1. tetragonal Ba3CaSr2Fe2O12 (P-4): PBEsol ρ_calc 5.437 g/cc, mean NN distance 2.052 angstrom, a-axis lattice constant 5.817 angstrom, unit-cell parameter c 8.401 angstrom, Ba–neighbour distance averaged over the 12 closest atoms 2.974 angstrom, Ca–neighbour distance averaged over the 12 closest atoms 2.899 angstrom